DFT results

According to DFT-PBEsol, vacancies created by randomly removing N atoms in HfN (hafnium nitride) [#225] (concentration 24% on the nitrogen sublattice, 12.0 per 100 sites overall) has a d<sub>min</sub>(N–N) of 3.12 Å, a closest N···Hf contact of 2.16 Å and a d<sub>min</sub>(Hf–Hf) of 3.06 Å.

At the DFT-PBEsol level, vacancies created by randomly removing N atoms in Ta<sub>2</sub>N (ditantalum nitride) [#164] (concentration 18% on the nitrogen sublattice, 6.1 per 100 sites overall) (remark: a cell changed shape, which a film might not allow) shows a d<sub>min</sub>(N–N) of 2.96 Å, a closest N···Ta contact of 2.07 Å and a d<sub>min</sub>(Ta–Ta) of 2.77 Å.

At the DFT-PBEsol level, vacancies created by randomly removing W atoms in W<sub>2</sub>N (ditungsten nitride) [#141] (concentration 9% on the tungsten sublattice, 6.2 per 100 sites overall) shows a d<sub>min</sub>(N–N) of 2.59 Å, a closest N···W contact of 1.92 Å and a d<sub>min</sub>(W–W) of 2.59 Å.